DFT results

r²SCAN gives an O atom (bonded to 1 In and 2 Ga at 1.84 to 2.09 Å) in amorphous indium gallium zinc oxide with an atomic ratio of In:Ga:Zn = 1:4:1 (defect-free, quenched sample 4) (remark: such values missed their lab check; a learned potential made the glass) a ¹⁷O quadrupole coupling C_Q (eQV_zz/h) of 5.30 MHz and an asymmetry η_Q of the quadrupole coupling tensor of 0.64.
B3LYP-D4/C-PCM with no outer waters gives the aqueous species Mg(C3H3O4)(H2O)4⁺ (octahedral, singlet, ligand bound by 2 carboxyl O, protonated at carboxyl O; ligand, in any protonation state: malonate) an O–H bond length for the most positively charged H of 0.978 Å, a zero-point energy correction of 428.9 kJ/mol and a coordination number of the Mg center of 6.
rev-vdW-DF2//r2SCAN+rVV10 predicts that aminated m-HfO2(001) (3.8 bridging NH2, 3.8 bridging OH per nm²) with adsorbed NF3 (coverage 0.95 per nm², reacted: split into NF2 (on N) and F (on Hf), 1 F-N bond opened) (remark: not checked against measurements; the surface is metastable, as it has a lower form; other products may be lower) has an energy change on reactive adsorption of the gas-phase molecule (negative if exothermic) of -2.57 eV.
harmonic transition-state theory on optB88-vdW//rev-vdW-DF2 predicts that the reaction Ru(hfac)2(CO)2* → Ru(hfac)(CO)2* + hfac* on Ru(0001) precovered with 5.0 O per nm² (1.59 nm² cell, hfac: hexafluoroacetylacetonate) (remark: the same calculation in rev-vdW-DF2 missed its lab check on clean surfaces' barriers; the barrier may be too high, as the path starts above the reactants' lowest state; any barrier to entering the layer is left out; DFT didn't follow the whole path; may be too fast, as any rise to the separated fragments isn't counted) has a log10 of the unblocked reaction probability per gas-surface encounter at 300 °C (no blocking by the layer) of 0.0.